{"compound": "NaCuCdS2", "space_group": "P3m1", "system": "under an applied pressure of 4.5 GPa", "method": "TASK", "electron band mass [m₀]": 0.27}